Simulation summary

compound & space group & case & theory & remark & result \\
\hline
Y8GaSb3Te4 & R-3m & neutral B interstitial, 32-atom cell & SOGGA & - & near-Fermi-level density of states (DOS, window half-width ≈ 0.4 eV) 0.348 states/eV per atom \\
In4Ga4Se5Te3 & Pm & neutral Te-on-Se antisite (site 2 of 5), 32-atom cell, from the pure elements & PET-OMat-S+D3(BJ) (machine-learned potential) & - & defect formation energy 0.45 eV \\
monoclinic In3Al3N5P & Cm & substitutional silicon impurity at the aluminum site (site 2 of 3), 1 in 9 & PBEsol & - & unit cell dimension a 12.89 angstrom; unit-cell edge length b 3.399 angstrom; c-axis length 8.150 angstrom; average distance from the impurity site to the 4 nearest atoms 1.853 angstrom; relative variation of the volume per atom -0.231 % \\
rhombohedral CuGeAsS & R3m & - & AM05 & - & near-Fermi-level density of states (DOS, window half-width ≈ 0.4 eV) 0.117 states/eV per atom \\
hexagonal Ta2MoN3 & P-6m2 & (11-20) surface, 7.3 Å film & r²SCAN & - & computed bandgap 0.00 eV \\
trigonal Cd4Hg2Se5Te & P3m1 & substitutional gallium impurity at the mercury site (site 2 of 2), 1 in 6 & r²SCAN+D3(BJ) & doubtful: the moment doesn't fit the electron count, so bands are partly filled on this k-mesh & total spin moment per cell 0.556 μ_B; largest on-site spin moment 0.047 μ_B \\
tetragonal V3W5 & P4/mmm & (110) surface, 6.5 Å film & r²SCAN & - & electron work function 4.90 eV \\
rhombohedral Cs5CuAs2 & R-3m & (10-10) surface, 7.1 Å film & PBEsol & - & specific surface energy 0.22 J m-2 \\
rhombohedral Zr3Ir4 & R-3 & substitutional platinum impurity at the iridium site (14-fold site), 1 in 16 & r²SCAN & - & ΔE_sub -0.63 eV \\
rhombohedral HgZn2S2Se & R3m & (11-20) surface, 7.9 Å film & r²SCAN+D3(BJ) & - & electron affinity (EA) 4.09 eV \\
SrTe2 & Pnma & neutral Sr vacancy, 24-atom cell, Sr-rich & r²SCAN & - & defect formation energy 5.23 eV \\
trigonal ordered Ta0.5Nb0.5WSe4 & P3m1 & neutral tungsten-site vacancy (site 1 of 2), 36-atom cell & r²SCAN+rVV10 & - & near-Fermi-level density of states (DOS, window half-width ≈ 0.4 eV) 0.582 states/eV per atom \\
Ba2AlNbO6 & Fm-3m & - & r²SCAN & - & unit cell dimension a 7.976 angstrom \\
Hf2SnGeO8 & Pmmm & neutral Ge-on-Sn antisite, 48-atom cell & MGGAC & - & computed largest gap near EF 2.551 eV; computed energy gap between occupied and unoccupied states 2.551 eV \\
tetragonal RuSn2 & I4/mcm & - & vdW-DF-cx & doubtful: it includes the strain energy of another functional's geometry & E_form -0.21 eV atom⁻¹ \\
hexagonal Hf2W2C3Si & P63/mmc & substitutional niobium impurity at the tungsten site, 8.33% Nb & r²SCAN & - & unit cell dimension a 3.172 angstrom; c-axis length 23.40 angstrom; average distance from the impurity site to the 6 nearest atoms 2.238 angstrom; relative variation of the volume per atom 0.291 % \\
CdZnO2 & Cm & Cu substituting for Cd (site 2 of 2), 25% Cu & PBEsol & - & total spin moment per cell 1.031 μ_B; largest on-site spin moment 0.552 μ_B \\
gamma-Nb4N3 & - & substitutional cadmium impurity at the niobium site (5-fold site), 1 in 20 & PBEsol & - & near-Fermi-level density of states (DOS, window half-width ≈ 0.4 eV) 0.404 states/eV per atom \\
rhombohedral BaVF6 & R-3m & (11-20) surface, 7.4 Å film & r²SCAN+rVV10 & doubtful: it includes the strain energy of another functional's geometry & specific surface energy 0.36 J m-2 \\
4H-BaRuO3 & P63/mmc & substitutional calcium impurity at the barium site (site 1 of 2), 1 in 8 & r²SCAN & - & ΔE_sub 0.92 eV \\
Heusler TiCo2Al & Fm-3m & Ta substituting for Co, 1 in 16 & r²SCAN & doubtful & unit cell dimension a 5.860 angstrom; average distance from the impurity site to the 8 nearest atoms 2.638 angstrom; relative variation of the volume per atom 3.151 % \\
α-Ta5Si3 & I4/mcm & Fe substituting for Ta (site 3 of 3), 5% Fe & HISS & - & near-Fermi-level density of states (DOS, window half-width ≈ 0.4 eV) 0.255 states/eV per atom; spin polarization near the Fermi level -0.16 %; total spin moment per cell 3.733 μ_B; largest on-site spin moment 3.367 μ_B \\
ilmenite-type ZnSnO3 & - & substitutional chromium impurity at the tin site, 1 in 8 & SOGGA11 & - & total spin moment per cell 2 μ_B; largest on-site spin moment 1.887 μ_B \\
tetragonal SrPt2GaAl & I-4m2 & substitutional cobalt impurity at the platinum site, 1 in 10 & r²SCAN & - & unit cell dimension a 4.221 angstrom; c-axis length 11.03 angstrom; average distance from the impurity site to the 5 nearest atoms 2.447 angstrom; relative variation of the volume per atom -1.443 % \\